First-principles data

According to DFT-r2SCAN, the recoil ejection of MgF from the surface of bare MgO(100) modified by 2:1 F-for-O replacement (8.5/nm²) (kick along the outward normal to the group MgF as a whole with ligands that it shared with its neighbours, which has 3 Mg-F, 1 Mg-O and 1 F-Mg bonds to the surface and whose Mg is outermost, 1.41 nm² cell at 0 K) has a mean length of its Mg-F bonds to the surface before the kick of 2.03 Å, a pre-recoil Mg–O bond distance between the kicked species and the surface of 2.04 Å, a pre-recoil F–Mg bond distance between the kicked species and the surface of 1.90 Å, an intragroup Mg-F bond length before the kick of 1.89 Å, a Q<sub>Bader</sub>(group) before recoil of 0.86 e and a pre-recoil Bader charge Q<sub>B</sub> of the Mg that receives the kick of 1.71 e.